[r²SCAN+SOC] Al3RhS6 [R-3], uniaxial strain ∥ [0001]: -0.8%: elastic strain energy = 0.386 meV per atom, applied uniaxial stress (σ > 0 for tension) = -0.878 GPa
[N12] Cd4S3Te [Cm], -1% uniaxial strain along [100]: elastic strain energy = 0.528 meV per atom, applied uniaxial stress (σ > 0 for tension) = -0.491 GPa
[vdW-DF3-opt2] Hf2N3Na [P-3m1], under biaxial strain of +1% in the (0001) plane: elastic strain energy = 3.381 meV per atom, average in-plane stress (tensile positive) = 4.573 GPa
[r2SCAN meta-GGA] Ba4BiOP [I4mm], shear strain of +1.5% between the [100] and [001] directions: elastic strain energy = 0.405 meV per atom, shearing stress = 0.246 GPa
[r2SCAN meta-GGA] wurtzite-kesterite Cu2S4SiZn, under biaxial strain of +2.4% in the (100) plane: elastic strain energy = 8.582 meV per atom, average in-plane stress (tensile positive) = 3.124 GPa
[r²SCAN+rVV10+SOC] MgPb2Se4Sn [P2/m], uniaxial strain ∥ [010]: +1.5%: elastic strain energy = 1.128 meV per atom, applied uniaxial stress (σ > 0 for tension) = 0.921 GPa
[r2SCAN meta-GGA] GaO [Immm], +4.5% biaxial strain in the (001) plane, other dimensions held: elastic strain energy = 46.59 meV per atom, average in-plane stress (tensile positive) = 11.32 GPa
[r2SCAN meta-GGA] ScTaO4 [C2/c], -1.2% biaxial strain in the (001) plane: elastic strain energy = 2.659 meV per atom, average in-plane stress (tensile positive) = -3.300 GPa
[r²SCAN+SOC] CdPbSe4Sn2 [P2/m], uniaxial strain ∥ [100]: +0.75%: elastic strain energy = 0.252 meV per atom, applied uniaxial stress (σ > 0 for tension) = 0.400 GPa
[MS2] ordered HgSe0.75S0.25 [Amm2], uniaxial strain ∥ [010]: -4.5%: elastic strain energy = 6.205 meV per atom, applied uniaxial stress (σ > 0 for tension) = -1.345 GPa
[Stillinger-Weber (force field)] wurtzite SZn, uniaxial strain ∥ [1-100]: +2.25%: elastic strain energy = 1.815 meV per atom, applied uniaxial stress (σ > 0 for tension) = 1.355 GPa
[mBEEF] c-AsB, uniaxial strain ∥ [110]: +1.6%: elastic strain energy = 3.392 meV per atom, applied uniaxial stress (σ > 0 for tension) = 5.043 GPa
[OFR2] In7Sn2 [P-31m], +1.6% biaxial strain in the (11-20) plane, other dimensions held: elastic strain energy = 3.530 meV per atom, average in-plane stress (tensile positive) = 1.403 GPa
[r²SCAN+rVV10] CaHf2O7Zr [C2], under biaxial strain of +2% in the (001) plane, other dimensions fixed: elastic strain energy = 9.969 meV per atom, average in-plane stress (tensile positive) = 5.122 GPa
[r2SCAN meta-GGA] MoNbW8 [P-1], under biaxial strain of -1.5% in the (001) plane: elastic strain energy = 11.50 meV per atom, average in-plane stress (tensile positive) = -7.939 GPa
[PET-OMat-S (machine-learned potential)] As2PSc6Se3 [C2/m], uniaxial strain ∥ [100]: -1.2%: elastic strain energy = 1.199 meV per atom, applied uniaxial stress (σ > 0 for tension) = -1.601 GPa